We ran r2SCAN on orthorhombic BaInI3 in Pnma, #62 and found that its crystallographic density Dx is 4.84 g cm⁻³, its E_compound − E_competing phases is 40 meV/atom and its E_coh is 3.07 eV atom⁻¹.

When monoclinic ordered Sc0.125Al0.875N in Cm, #8 is calculated with r2SCAN, the bulk modulus K is 199 GPa.

We ran HSE06 on trigonal vanadium dioxide fluoride in P3_121, #152 and found that its calculated Eg^dir is 3.18 eV, its crystallographic density Dx is 3.39 g cm⁻³ and its E_compound − E_competing phases is 54 meV/atom.

We ran r2SCAN on tetragonal Ta5Nb2Te in P4/nmm, #129 and found that its average volume per atom is 20 A^3/atom.